First-principles data

At the GGA-PBE level, an atomically thin sheet of phosphorus (under an in-plane biaxial strain of +1.6%) shows a minimum optical phonon frequency ω$_{min}$ at the Γ point (imaginary modes negative) of 146.5 1/cm.

At the GGA-PBE level, epsilon-iron (+2.25% (10$\bar{1}$0) biaxial strain, out-of-plane dimension fixed) (remark: doubtful) shows a minimum optical phonon frequency ω$_{min}$ at the Γ point (imaginary modes negative) of 215.9 1/cm.

At the GGA-PBEsol level, InPNi$_{2}$O$_{6}$ (R3, No. 146) shows a minimum optical phonon frequency ω$_{min}$ at the Γ point (imaginary modes negative) of 147.0 1/cm.

According to r2SCAN meta-GGA, Co2FeSi (Fm-3m) has a minimum optical phonon frequency ω$_{min}$ at the Γ point (imaginary modes negative) of 262.9 1/cm.